Within PBE0, Li2ZnBe3B2O8 in #81 is found to have an electronic band gap at the PBE0 level of 8.19 eV.